Simulation summary

PBEsol predicts that ZrTiN2O (space group Cm, no. 8) (pressurized to 5 GPa) has a calculated smallest direct gap of 1.458 eV.
PBE gives Nb2Mn4FeCo (space group P1) a net magnetic moment of 0.62 μB per atom.
LDA gives ordered In0.75Ga0.25Se (space group I-42m, no. 121) a lowest optical phonon at the zone centre (negative if imaginary) of -33.91 cm⁻¹.
PBEsol predicts that MgCo3O4 (space group Pm) has a formation energy of -1.14 eV per atom.
PBE predicts that alpha-Si3N4 (space group P31c) (-2.4% biaxial strain in the (0001) plane) has a lattice constant a of 7.622 Å, a lattice constant c of 5.741 Å, a density of 3.226 g/cm³, a mean distance to the nearest neighbour of 1.721 Å, a shortest distance from Si to its first shell of neighbours of 1.712 Å and a longest distance from Si to its first shell of neighbours of 1.750 Å. Experiment gives unstrained Si3N4 (trigonal, P31c) a density of 3.17 g/cm³. Experiment gives unstrained Si3N4 (α, P31c) a = 7.75, c = 5.62 Å.
PBEsol predicts that ordered Si0.5Ge2.5N4 (space group I-4, no. 82) (-0.75% (001) biaxial strain) has a volume of 11.1 Å³ per atom.
PBEsol predicts that B1 LaP (-1.2% (001) biaxial strain) has an energy relative to the unstrained cell of 4.991 meV/atom and a mean in-plane stress, positive in tension of -2.456 GPa.
optB88-vdW predicts that ordered Mg0.4Cd0.6O (space group Imm2, no. 44) (cell parameters taken from Mg2Zn3O5) has a hole mass (harmonic mean over directions) of 1.440 m_e.
PBEsol gives body-centered cubic V (pressurized to 5 GPa) a lattice constant a of 2.936 Å, a density of 6.685 g/cm³, a mean distance to the nearest neighbour of 2.543 Å, a shortest distance from V to its first shell of neighbours of 2.543 Å, a longest distance from V to its first shell of neighbours of 2.543 Å and a change in volume of -2.402 %. Experiment gives V (Im-3m) at ambient pressure a = 3.028 Å (polycrystal, wire, before zinc uptake, X-ray diffraction). Experiment gives V (bc cubic, Im-3m) at ambient pressure a density of 6 g/cm³ (293 K).
SevenNet-0 (machine-learned potential) predicts that Sr2HfNbO6 (space group P4/mmm, no. 123) has a shear modulus (Hill average) of 71.97 GPa, a Young's modulus (Hill average) of 187.9 GPa, an elastic constant C11 of 303.5 GPa, an elastic constant C12 of 85.74 GPa, an elastic constant C13 of 91.12 GPa and an elastic constant C33 of 305.0 GPa.
r²SCAN+D3(BJ) predicts that WReS4 (space group P21/m, no. 11) has a lattice constant a of 5.679 Å, a lattice constant b of 3.178 Å, a lattice constant c of 12.26 Å, a density of 7.533 g/cm³, a mean distance to the nearest neighbour of 2.384 Å and a β of the conventional cell of 96.81 °.
MS2 gives NaIn (space group R-3m) (remark: doubtful: it includes the strain energy of another functional's geometry) an energy relative to the C2/m structure of 35.10 meV/atom.
PBEsol gives PbCd2SeTe2 (space group Cm, no. 8) a formation energy of -0.34 eV per atom.
PBEsol+D3(BJ) predicts that cyclododecasulfur (S) (remark: doubtful: it includes the strain energy of another functional's geometry) has an energy relative to the R-3 structure of -9.75 meV/atom.
LDA gives L10 NiFe (space group P4/mmm) a density of states at the Fermi level of 0.693 states/eV per atom, a mean Fermi velocity of 4.091 10⁵ m/s, a spin polarisation near the Fermi level of -5.75 % and a largest spin moment on one atom of 2.275 μB. Experimentally, Fe0.5Ni0.5 (alloy, Fm-3m) has an ordered moment of 2.54 μB (single crystal, for Fe, 300 K, disordered, neutron scattering).
Tersoff (force field) gives GeSi5 (space group P3m1) (-1% biaxial strain in the (0001) plane) a volume of 20.1 Å³ per atom.